Computed values

| compound | system | functional | remark | segregation energy from the ninth atomic layer to the top atomic layer, with that site's H gone to the gas as ½ H2 (negative if favourable) [eV] |
|---|---|---|---|---|
| hydrogen-terminated Si(001)-2×1 surface | neutral Te atom on Si's site, periodic surface cell, 2.36 nm² | rev-vdW-DF2//r2SCAN+rVV10 | r2SCAN+rVV10 missed its lab check | -1.47 |
| H-covered Si(001)-2×1 | neutral S atom on Si's site, 2.36 nm² cell | HSE06-D3(BJ)//r2SCAN+rVV10 | r2SCAN+rVV10 missed its lab check; its electronic state is in doubt | -1.38 |